DFT results

AgPu4O12 (space group P-1) was studied in r2SCAN+U, where its net spin moment with SOC equals 10.50 μB per formula unit.
Within r2SCAN, CaIr3Sn2 (space group P6/mmm) is found to have a mean atomic volume of 19.8 Å3/atom.
Within r2SCAN+rVV10, K4CeBi3S8 (space group R-3m) is found to have a convex hull distance ΔE_hull of 1 meV/atom, a cohesive energy of 3.77 eV atom⁻¹ and a theoretical density of 4.52 g/cc.
Tl2BaGeBr6 (space group No. 14) was studied in r2SCAN+rVV10, where its dNN(Ge–Br) equals 2.80 Å, its dNN(Ba–Br) equals 3.17 Å and its dNN(Tl–Br) equals 3.22 Å.